Relaxed structures from a DFT study of these cases:
- C on O's site with added H near the interface of amorphous HfO2 on amorphous In3GaZn2O8
- C on O's site near the interface of amorphous HfO2 on amorphous In3GaZn2O8

They can include metastable forms and reference structures, such as a clean host or a free molecule. Learned potentials proposed many of the starting structures, and made any amorphous part.

A periodic cell (CGa10HHf40In30O159Zn20, net moment 1 μB), relaxed in r2SCAN:
261
Lattice="11 0 0 0 11 0 0 0 26.6804" pbc="T T T"
In 1.69 9.268 0.236
O 4.319 5.764 0.313
O 5.025 0.011 0.511
Ga 0.794 4.134 0.669
O 3.449 8.3 0.714
O 10.432 5.395 0.843
In 9.599 1.854 0.937
Zn 5.035 1.891 0.984
O 0.374 7.787 1.091
O 6.929 5.335 1.423
Zn 6.882 7.493 1.438
O 7.465 9.64 1.418
O 8.831 7.354 1.569
In 9.625 9.407 1.788
O 0.517 2.699 1.861
O 1.901 5.113 1.915
O 0.705 10.203 1.889
In 1.808 0.99 2.002
In 4.731 9.559 1.996
In 3.652 6.559 2.086
Zn 7.239 0.383 2.241
O 3.49 2.242 2.279
In 8.817 5.302 2.288
Zn 5.888 4.125 2.447
Ga 0.712 6.505 2.393
O 9.228 0.43 2.487
O 6.245 2.233 2.592
O 8.998 3.218 2.715
O 5.358 7.662 2.75
O 3.103 10.55 3.041
Zn 2.99 3.899 3.124
O 2.102 7.379 3.274
O 4.558 5.064 3.454
O 5.826 10.652 3.462
Zn 4.56 1.116 3.62
O 10.496 5.863 3.615
In 1.534 9.294 3.743
In 10.848 3.522 3.858
O 10.242 9.086 3.877
Zn 7.678 2.389 3.976
O 0.618 1.335 4.059
O 7.878 5.657 4.237
In 9.919 0.139 4.568
O 1.852 3.939 4.744
In 5.757 6.609 4.656
In 9.177 7.41 4.654
O 7.933 0.671 4.95
O 7.215 8.134 4.938
O 4.113 1.797 5.307
In 6.501 9.986 5.351
In 2.011 1.949 5.477
O 9.819 3.739 5.637
O 7.113 3.066 5.723
O 3.871 6.991 5.705
O 1.748 9.123 5.789
Ga 8.046 4.67 5.856
In 2.667 5.346 6.207
O 6.267 5.472 6.342
O 4.54 9.946 6.312
O 9.905 7.809 6.542
Ga 3.331 8.541 6.563
O 10.298 10.916 6.582
Zn 5.451 3.494 6.739
Ga 4.126 0.697 6.902
Zn 0.191 9.192 6.935
In 7.69 1.371 7.01
H 1.721 10.917 7.119
O 7.333 10.32 7.235
C 2.158 0.89 7.314
O 3.791 4.149 7.447
O 5.599 1.588 7.529
O 8.74 5.298 7.503
O 1.076 5.419 7.514
In 10.501 4.049 7.658
Ga 9.129 7.045 7.967
O 9.21 2.323 8.091
O 1.287 1.647 8.189
Zn 6.408 6.001 8.165
O 2.909 8.077 8.315
In 10.385 0.51 8.58
O 6.364 4.056 8.804
O 7.531 7.534 8.782
O 0.574 9.702 8.872
Zn 1.509 6.682 8.992
In 7.023 9.66 9.127
O 10.444 6.982 9.281
Zn 5.442 1.269 9.477
In 4.345 4.424 9.482
O 7.345 1.156 9.685
In 2.644 9.659 9.692
O 9.092 9.982 9.743
O 4.912 10.358 9.671
Zn 2.157 2.022 9.774
In 8.045 3.332 9.753
O 10.113 4.204 9.817
O 5.296 6.378 9.838
O 4.059 2.443 10.043
O 2.673 5.558 10.262
Ga 10.542 8.761 10.263
O 10.488 1.184 10.545
O 1.384 7.96 10.724
O 2.414 0.364 10.85
Ga 9.849 5.88 10.794
In 7.046 7.031 10.998
In 3.81 7.099 11.148
O 8.056 5.229 11.171
O 6.663 9.067 11.183
In 8.576 0.525 11.258
O 9.21 7.631 11.342
O 1.665 2.893 11.413
Ga 5.161 10.085 11.618
In 10.589 3.009 11.663
O 3.577 9.054 11.693
O 8.491 2.659 11.777
Zn 0.809 0.365 11.904
In 3.712 1.928 12.12
O 10.867 9.655 12.08
O 4.054 4.049 12.236
In 2.057 4.773 12.185
O 10.899 5.21 12.206
O 5.536 0.857 12.264
O 5.455 6.734 12.566
In 1.402 8.324 12.816
Zn 8.071 4.2 12.912
In 9.181 8.769 13.113
O 8.135 10.674 13.069
O 10.824 1.473 13.192
O 2.636 6.572 13.229
Ga 5.026 5.105 13.328
O 2.645 0.962 13.636
O 5.242 9.835 13.697
O 6.434 4.074 13.826
O 10.754 7.488 13.89
O 1.224 3.915 14.029
Zn 5.914 8.03 14.006
O 7.764 7.673 14.074
Hf 6.406 0.401 14.251
O 9.226 4.558 14.426
Hf 10.991 5.578 14.419
Zn 3.42 10.328 14.389
Zn 9.792 0.67 14.701
Hf 1.186 2.007 14.728
O 2.265 8.747 14.719
O 5.217 1.913 15.09
O 4.353 5.293 15.06
O 8.1 0.401 15.434
Hf 3.169 6.976 15.395
O 0.499 10.914 15.394
Zn 8.306 6.702 15.585
O 10.438 2.382 15.705
O 4.927 7.974 15.683
Hf 5.845 3.876 15.796
O 1.506 5.912 15.866
O 2.477 2.368 16.247
O 5.863 10.754 16.193
O 10.01 5.942 16.277
O 3.126 10.707 16.324
O 7.5 2.779 16.391
Hf 9.269 3.841 16.446
O 6.973 5.437 16.39
Hf 1.375 9.72 16.689
Hf 4.353 1.196 16.86
O 7.66 7.939 17.05
Hf 5.834 8.931 17.22
O 2.543 7.824 17.322
Hf 7.807 0.905 17.351
O 4.674 3.39 17.357
O 10.821 8.281 17.381
O 0.149 4.1 17.604
Hf 0.657 6.409 17.685
O 9.505 10.677 17.671
Hf 2.031 3.309 17.93
O 8.633 4.635 18.224
O 5.955 1.265 18.328
O 9.249 2.07 18.269
Hf 9.058 8.802 18.338
Hf 7.087 6.014 18.356
O 5.322 7.381 18.436
O 4.509 9.898 18.534
O 7.245 10.022 18.53
O 1.301 10.657 18.488
O 3.373 1.869 18.682
O 2.198 5.178 18.727
O 0.906 2.123 19.132
Hf 10.496 0.556 19.246
O 5.984 4.814 19.349
Hf 5.245 2.994 19.45
Hf 10.056 3.672 19.446
Hf 3.6 8.143 19.352
O 10.68 5.866 19.509
O 8.354 7.185 19.489
O 1.48 7.711 19.733
O 10.012 9.48 20.006
Hf 5.915 10.705 20.046
Hf 2.514 0.66 20.092
O 6.839 2.444 20.504
Hf 1.528 5.777 20.647
O 4.531 1.041 20.731
O 9.837 1.935 20.718
O 8.725 4.5 20.739
O 3.623 6.587 20.651
O 2.735 9.691 20.722
O 5.117 9.05 20.927
O 0.653 0.171 21.013
O 0.501 3.99 21.032
O 4.277 3.694 21.128
Hf 9.293 6.352 21.149
Hf 0.71 9.068 21.19
O 7.368 10.697 21.369
O 2.307 1.92 21.707
O 0.099 6.983 21.883
Hf 7.484 3.495 21.995
Hf 0.332 2.14 22.083
O 8.028 7.631 22.076
Hf 4.392 5.497 22.204
O 6.402 5.215 22.362
O 2.257 5.645 22.535
Hf 4.149 2.153 22.649
Hf 3.913 9.134 22.581
Hf 8.213 9.546 22.648
O 1.965 8.563 22.809
O 10.223 9.411 22.792
O 4.186 0.034 23.105
O 8.835 5.383 23.077
O 6.18 2.373 23.247
O 8.883 2.621 23.277
O 4.813 7.37 23.265
O 4.023 4.059 23.608
O 0.599 0.683 23.722
O 0.438 3.261 23.791
Hf 7.227 6.613 23.779
Hf 1.339 6.878 23.821
O 7.25 8.676 24.229
O 8.598 10.939 24.252
O 3.211 1.844 24.549
Hf 9.721 4.202 24.517
Hf 7.502 1.728 24.686
Hf 10.493 10.258 24.686
O 3.726 9.197 24.837
O 6.111 0.213 24.927
O 10.905 5.92 24.879
O 5.729 5.793 24.976
O 2.791 6.312 25.038
Hf 4.103 0.115 25.249
O 0.578 8.512 25.214
Hf 1.169 1.894 25.268
O 8.04 3.534 25.488
O 8.354 6.304 25.476
Hf 3.856 4.335 25.574
Hf 4.478 7.392 25.58
Hf 7.276 9.893 26.046
O 10.583 3.114 26.148
O 10.824 0.57 26.202
O 2.15 3.543 26.244
O 9.282 9.153 26.174
O 5.312 3.173 26.303
Zn 6.771 4.739 26.288
Hf 9.994 7.123 26.323
O 2.358 0.322 26.48
O 6.033 8.301 26.512
O 7.889 0.99 26.655

A periodic cell (CGa10HHf40In30O159Zn20, charge +2, net moment 1 μB), relaxed in r2SCAN:
261
Lattice="11 0 0 0 11 0 0 0 26.6804" pbc="T T T"
O 7.949 1.008 0.004
O 4.338 5.874 0.336
In 1.68 9.342 0.286
O 4.952 0.046 0.558
Ga 0.874 4.127 0.752
O 3.444 8.388 0.761
O 10.491 5.474 0.901
Zn 4.87 1.881 0.989
In 9.679 1.871 0.965
O 0.313 7.861 1.182
O 7.06 5.507 1.385
O 7.485 9.676 1.417
Zn 6.917 7.618 1.592
In 9.65 9.411 1.82
O 0.741 10.294 1.942
Zn 7.204 0.524 2.011
O 0.551 2.72 1.982
Zn 5.762 4.207 1.957
O 1.956 5.129 1.978
In 3.622 6.651 2.098
In 4.635 9.688 2.111
O 8.787 7.47 2.296
In 1.789 1.05 2.407
O 3.486 2.249 2.38
In 8.848 5.271 2.382
Ga 0.687 6.472 2.413
O 9.211 0.437 2.462
O 6.305 2.337 2.521
O 9.074 3.213 2.81
O 5.308 7.808 2.807
Zn 3.173 3.933 3.321
O 4.678 5.178 3.293
O 3.068 10.547 3.292
O 2.041 7.354 3.389
O 5.804 10.835 3.487
Zn 4.813 1.466 3.742
O 10.575 5.758 3.695
In 1.486 9.271 3.787
Zn 7.628 2.507 3.977
In 10.956 3.521 4.004
O 10.32 9.189 3.994
O 0.595 1.343 4.287
O 7.912 5.6 4.345
In 9.832 0.207 4.486
In 9.151 7.437 4.512
In 5.792 6.607 4.572
O 1.935 3.998 4.883
O 7.932 0.781 4.988
O 4.449 2.804 5.018
O 7.204 8.135 4.953
In 6.667 10.039 5.2
O 3.816 7.138 5.671
O 7.146 3.085 5.837
O 9.876 3.707 5.751
Ga 8.176 4.641 5.927
O 1.77 9.547 5.937
Ga 2.962 2.759 6.066
In 2.427 5.654 6.137
In 1.389 0.835 6.248
O 6.219 5.602 6.343
O 4.604 9.975 6.427
O 10.462 0.005 6.546
Zn 5.441 3.819 6.477
O 9.84 7.771 6.491
Ga 3.223 8.573 6.62
Zn 0.073 9.121 6.995
C 4.424 0.054 7.114
O 5.169 1.038 7.109
In 7.544 1.393 7.077
O 7.335 10.318 7.155
O 3.58 4.141 7.25
O 0.954 5.517 7.524
O 8.685 5.207 7.637
H 3.512 0.092 7.716
In 10.589 3.896 7.756
Ga 9.062 6.992 7.93
O 0.764 2.064 8.074
O 9.006 2.323 8.183
Zn 6.256 6.091 8.151
O 2.809 8.074 8.317
In 10.23 0.551 8.637
O 6.162 3.946 8.643
O 7.465 7.545 8.746
O 0.496 9.768 8.84
Zn 1.386 6.683 9.039
In 6.939 9.66 9.064
O 10.336 7.039 9.279
In 4.212 4.383 9.414
O 7.095 0.953 9.457
Zn 1.881 1.999 9.582
In 7.958 3.567 9.637
O 4.729 10.271 9.606
Zn 5.261 1.197 9.73
O 9.003 9.996 9.71
O 3.821 2.389 9.805
O 10.08 4.243 9.842
O 5.228 6.314 9.824
In 2.519 9.595 9.772
O 2.597 5.559 10.211
Ga 10.432 8.791 10.272
O 10.327 1.162 10.604
O 2.216 0.4 10.731
O 1.26 7.968 10.709
Ga 9.797 5.925 10.801
In 6.985 7.063 10.984
O 7.988 5.262 11.118
O 6.556 9.076 11.116
In 8.349 0.583 11.164
In 3.762 7.043 11.183
O 1.546 2.894 11.308
O 9.122 7.664 11.359
O 8.295 2.692 11.603
Ga 5.05 10.039 11.606
In 10.458 3.009 11.652
O 3.468 9.017 11.707
Zn 0.683 0.384 11.934
O 5.352 0.867 12.024
In 3.489 1.909 11.979
O 3.997 4.024 12.104
In 1.971 4.747 12.136
O 10.805 9.655 12.094
O 10.828 5.221 12.202
O 5.421 6.704 12.552
In 1.329 8.301 12.824
Zn 8.009 4.187 12.875
O 7.987 10.715 12.982
In 9.117 8.826 13.128
O 10.729 1.532 13.208
O 2.597 6.548 13.152
Ga 4.954 5.043 13.274
O 2.528 0.93 13.555
O 5.186 9.874 13.641
O 6.373 4.03 13.774
O 10.683 7.482 13.885
O 1.2 3.91 13.994
Zn 5.853 8.039 13.977
O 7.709 7.729 14.084
Hf 6.382 0.395 14.26
O 9.182 4.525 14.384
Hf 10.944 5.568 14.402
Zn 3.353 10.341 14.362
Zn 9.782 0.688 14.747
Hf 1.158 2.017 14.729
O 2.243 8.723 14.696
O 4.327 5.272 15.017
O 5.185 1.891 15.06
O 8.092 0.309 15.415
Hf 3.152 6.972 15.388
O 0.494 10.914 15.384
Zn 8.28 6.708 15.559
O 10.425 2.383 15.723
O 4.913 7.972 15.663
Hf 5.833 3.86 15.767
O 1.479 5.91 15.825
O 2.477 2.357 16.224
O 5.851 10.734 16.162
O 7.492 2.73 16.34
O 9.977 5.916 16.252
O 3.114 10.698 16.297
Hf 9.233 3.839 16.443
O 6.996 5.39 16.374
Hf 1.363 9.711 16.691
Hf 4.354 1.172 16.855
O 7.669 7.907 17.056
Hf 5.846 8.909 17.204
Hf 7.827 0.879 17.343
O 4.691 3.366 17.339
O 2.542 7.8 17.294
O 10.825 8.253 17.376
O 0.156 4.098 17.59
Hf 0.662 6.382 17.664
O 9.533 10.655 17.669
Hf 2.037 3.291 17.914
O 8.637 4.604 18.235
O 5.979 1.248 18.313
O 9.247 2.047 18.271
Hf 7.102 5.995 18.35
Hf 9.073 8.779 18.343
O 5.333 7.359 18.409
O 4.532 9.887 18.51
O 7.265 10.007 18.506
O 1.318 10.64 18.488
O 3.386 1.855 18.673
O 2.219 5.161 18.702
O 0.914 2.114 19.121
Hf 10.516 0.537 19.25
O 5.996 4.798 19.347
Hf 3.629 8.13 19.348
Hf 5.271 2.972 19.442
Hf 10.086 3.647 19.441
O 10.713 5.846 19.506
O 8.381 7.152 19.486
O 1.519 7.695 19.727
O 10.037 9.454 20.016
Hf 5.95 10.692 20.035
Hf 2.548 0.65 20.101
O 6.864 2.42 20.505
Hf 1.576 5.752 20.629
O 3.664 6.569 20.64
O 4.566 1.027 20.721
O 9.868 1.919 20.722
O 2.774 9.681 20.716
O 8.775 4.477 20.759
O 5.154 9.029 20.893
O 0.685 0.16 21.015
O 0.54 3.968 21.033
O 4.326 3.667 21.142
Hf 9.35 6.328 21.139
Hf 0.756 9.051 21.181
O 7.402 10.668 21.367
O 2.354 1.901 21.729
O 0.163 6.959 21.881
Hf 7.539 3.447 21.992
Hf 0.371 2.121 22.09
O 8.086 7.614 22.065
Hf 4.463 5.478 22.19
O 6.477 5.179 22.366
O 2.326 5.595 22.517
Hf 3.983 9.112 22.568
Hf 8.284 9.525 22.631
Hf 4.206 2.15 22.663
O 2.033 8.544 22.799
O 10.293 9.395 22.803
O 4.248 0.023 23.1
O 8.912 5.379 23.11
O 4.904 7.343 23.229
O 6.256 2.333 23.28
O 8.975 2.584 23.273
O 4.134 4.064 23.643
O 0.666 0.669 23.74
O 0.514 3.229 23.816
Hf 7.291 6.601 23.756
Hf 1.445 6.852 23.778
O 7.318 8.657 24.216
O 8.668 10.896 24.273
Hf 9.81 4.157 24.5
O 3.327 1.867 24.59
Hf 7.597 1.688 24.691
Hf 10.576 10.253 24.686
O 3.819 9.158 24.794
O 0.015 5.886 24.852
O 6.182 0.201 25
O 5.816 5.814 25
O 2.887 6.287 25.017
Hf 4.148 0.079 25.225
O 0.641 8.47 25.233
Hf 1.259 1.872 25.31
O 8.098 3.522 25.467
O 8.464 6.357 25.508
Hf 3.893 4.403 25.603
Hf 4.568 7.415 25.602
Hf 7.362 9.836 26.03
O 10.835 0.587 26.205
O 10.667 3.159 26.216
Hf 10.175 7.1 26.234
O 9.354 9.093 26.231
O 2.358 0.242 26.305
O 2.218 3.546 26.288
Zn 7.006 4.892 26.252
O 6.122 8.285 26.529
O 5.312 3.422 26.675

A periodic cell (CGa10HHf40In30O159Zn20, charge +4, net moment 1 μB), relaxed in r2SCAN:
261
Lattice="11 0 0 0 11 0 0 0 26.6804" pbc="T T T"
O 5.228 3.361 0
In 1.669 9.291 0.257
O 4.311 5.853 0.364
O 5.018 0.024 0.508
Ga 0.816 4.118 0.744
O 3.404 8.312 0.752
In 9.621 1.862 0.923
O 10.467 5.459 0.892
Zn 4.944 1.825 1.137
O 0.295 7.826 1.157
O 7.029 5.488 1.372
O 7.477 9.651 1.453
Zn 6.92 7.549 1.586
In 9.628 9.4 1.809
O 0.58 2.665 1.945
Zn 5.728 4.177 1.943
In 4.726 9.547 1.946
O 0.68 10.245 1.899
In 1.853 0.98 1.984
O 1.915 5.084 2.016
Zn 7.207 0.498 2.076
In 3.612 6.594 2.157
O 6.418 2.354 2.35
In 8.827 5.227 2.34
O 8.8 7.443 2.28
O 9.249 0.43 2.416
Ga 0.672 6.472 2.412
O 3.522 2.127 2.554
O 9.105 3.182 2.754
O 5.324 7.7 2.846
O 3.046 10.458 3.066
Zn 3.035 3.859 3.241
O 4.617 5.022 3.332
O 2.016 7.392 3.344
O 5.733 10.781 3.346
O 10.561 5.728 3.679
In 1.446 9.308 3.729
Zn 7.546 2.483 3.866
In 10.937 3.491 3.936
Zn 4.225 0.839 3.955
O 10.306 9.212 4.05
O 0.675 1.326 4.33
O 7.9 5.533 4.292
In 9.876 0.283 4.443
In 9.172 7.365 4.471
In 5.803 6.434 4.606
O 7.849 0.636 4.753
O 1.946 3.743 4.906
O 7.24 7.976 5.002
In 6.592 9.847 4.98
O 3.812 6.784 5.614
O 7.12 3.045 5.656
O 9.861 3.626 5.705
O 3.862 1.254 5.785
Ga 8.108 4.583 5.885
O 1.802 9.309 5.914
In 1.904 1.833 5.957
O 4.64 9.597 5.969
In 2.647 5.214 6.275
O 6.259 5.412 6.388
O 9.818 7.654 6.473
Ga 3.478 8.314 6.524
O 9.798 0.186 6.598
In 7.817 1.341 6.798
C 1.75 10.319 6.814
Zn 5.524 3.518 6.911
Ga 4.911 0.14 7.034
Zn 10.189 9.368 7.031
O 6.912 10.371 7.048
H 2.719 10.749 7.06
O 5.835 1.688 7.536
O 1.013 5.485 7.46
O 3.762 4.073 7.554
O 8.732 5.123 7.604
In 10.606 3.957 7.678
O 1.01 2.206 7.869
O 0.962 10.131 7.878
Ga 9.151 6.864 7.951
Zn 6.272 6.08 8.14
O 9.037 2.361 8.181
O 2.905 8.021 8.242
In 10.447 0.775 8.528
O 7.573 7.496 8.727
O 4.472 10.627 8.765
O 6.278 4.105 8.888
Zn 1.49 6.712 8.907
In 7.303 9.626 8.937
O 9.552 9.71 9.052
O 10.441 6.937 9.305
Zn 2.14 2.087 9.447
Zn 5.517 1.282 9.45
In 8.081 3.592 9.646
In 4.291 4.438 9.597
In 2.736 9.7 9.55
O 7.294 0.598 9.715
O 10.164 4.212 9.831
O 5.254 6.424 9.812
O 4.033 2.377 9.932
O 2.609 5.69 10.233
Ga 10.436 8.681 10.339
O 2.13 0.413 10.51
O 10.331 1.081 10.54
O 1.291 8.285 10.552
Ga 9.838 5.884 10.802
O 6.516 9.095 10.851
In 6.993 7.064 10.952
O 8.053 5.295 11.146
O 1.647 2.932 11.196
In 3.811 7.16 11.159
O 9.117 7.703 11.33
In 8.447 0.683 11.397
O 3.688 9.192 11.445
O 8.414 2.753 11.636
In 10.586 2.995 11.619
Ga 5.295 10.049 11.819
Zn 0.767 0.36 11.865
In 3.605 1.92 11.953
O 4.06 4.095 12.044
In 2.022 4.786 12.101
O 10.734 9.686 12.088
O 5.464 0.865 12.182
O 10.877 5.234 12.189
O 5.458 6.772 12.539
In 1.312 8.354 12.769
Zn 8.037 4.228 12.9
O 2.616 6.649 13.037
O 7.918 10.567 12.999
O 10.745 1.485 13.143
Ga 5.002 5.097 13.248
In 9.132 8.778 13.189
O 2.547 0.913 13.439
O 5.229 9.808 13.713
O 6.385 4.053 13.774
O 10.72 7.47 13.839
O 1.234 3.896 13.92
O 7.738 7.614 14.064
Zn 5.896 7.962 14.094
Hf 6.37 0.429 14.32
O 9.217 4.506 14.39
Hf 10.963 5.549 14.387
Zn 3.356 10.372 14.362
O 2.268 8.752 14.601
Hf 1.192 2.007 14.689
Zn 9.837 0.683 14.806
O 4.309 5.321 14.956
O 5.157 1.913 15.074
O 0.539 10.913 15.344
O 8.102 0.415 15.387
Hf 3.132 7.019 15.361
Zn 8.286 6.701 15.621
O 10.481 2.403 15.678
O 4.893 7.981 15.715
Hf 5.805 3.901 15.776
O 1.489 5.902 15.786
O 2.469 2.356 16.199
O 9.993 5.928 16.23
O 5.868 10.766 16.192
O 7.469 2.78 16.339
O 3.125 10.701 16.282
Hf 9.252 3.831 16.444
O 6.919 5.452 16.387
Hf 1.368 9.72 16.723
Hf 4.332 1.196 16.876
O 7.651 7.955 17.049
O 2.476 7.839 17.223
Hf 7.8 0.921 17.347
O 4.647 3.406 17.334
Hf 5.825 8.938 17.251
O 10.8 8.281 17.365
O 0.15 4.12 17.571
Hf 0.654 6.406 17.642
O 9.503 10.696 17.649
Hf 2.03 3.32 17.893
O 9.244 2.103 18.216
O 8.632 4.655 18.199
O 5.955 1.288 18.316
Hf 9.056 8.815 18.346
Hf 7.081 6.02 18.368
O 5.324 7.399 18.457
O 4.507 9.931 18.532
O 7.245 10.048 18.53
O 1.304 10.674 18.478
O 3.364 1.881 18.671
O 2.202 5.187 18.69
O 0.901 2.151 19.108
Hf 10.498 0.579 19.233
Hf 10.07 3.695 19.432
O 5.987 4.813 19.357
Hf 3.647 8.175 19.439
Hf 5.238 3.003 19.457
O 10.703 5.885 19.485
O 8.363 7.193 19.488
O 1.534 7.736 19.731
O 10.032 9.497 19.994
Hf 2.518 0.693 20.115
Hf 5.923 10.738 20.058
O 6.836 2.422 20.497
Hf 1.557 5.783 20.622
O 4.527 1.061 20.735
O 9.831 1.957 20.685
O 8.727 4.515 20.728
O 3.65 6.577 20.669
O 2.737 9.732 20.753
O 5.098 9.055 20.913
O 0.645 0.201 21.005
O 0.497 4.002 21.029
Hf 9.321 6.356 21.14
O 4.307 3.695 21.162
Hf 0.725 9.083 21.186
O 7.353 10.679 21.401
O 2.31 1.943 21.732
O 0.139 6.985 21.863
Hf 7.503 3.474 21.978
Hf 0.321 2.15 22.077
O 8.042 7.617 22.08
Hf 4.422 5.492 22.236
O 6.435 5.199 22.387
O 2.283 5.601 22.522
Hf 3.929 9.152 22.61
Hf 4.163 2.17 22.677
Hf 8.228 9.525 22.657
O 1.99 8.566 22.816
O 10.245 9.4 22.79
O 4.209 0.052 23.123
O 8.877 5.384 23.093
O 6.216 2.356 23.261
O 8.938 2.603 23.25
O 4.831 7.38 23.275
O 0.637 0.672 23.728
O 4.085 4.063 23.672
O 0.463 3.247 23.815
Hf 7.262 6.601 23.776
Hf 1.41 6.858 23.779
O 7.277 8.648 24.259
O 8.64 10.901 24.258
Hf 9.746 4.177 24.5
O 3.245 1.857 24.599
Hf 7.557 1.679 24.657
Hf 10.536 10.257 24.672
O 10.972 5.899 24.842
O 6.145 0.192 24.938
O 3.733 9.206 24.862
O 5.773 5.829 25.017
O 2.836 6.302 25.044
O 0.606 8.484 25.229
Hf 4.132 0.121 25.262
Hf 1.2 1.908 25.274
O 8.048 3.5 25.464
O 8.435 6.309 25.512
Hf 3.851 4.393 25.637
Hf 4.511 7.417 25.613
Hf 7.311 9.861 26.058
O 10.845 0.581 26.188
O 10.61 3.156 26.205
Zn 6.93 4.843 26.246
Hf 10.134 7.1 26.231
O 9.307 9.087 26.226
O 2.166 3.549 26.301
O 2.378 0.337 26.53
O 7.931 0.953 26.635
O 6.03 8.326 26.606
